## SrMnAgP (space group P4/nmm)
r2SCAN meta-GGA results
bulk modulus B_0: 50 GPa